Computed values

* ordered Hf0.75Zr0.25IrSn (space group Pm, #6): MS-PBEl density of states within about 0.4 eV of the Fermi level 0.464 states/eV per atom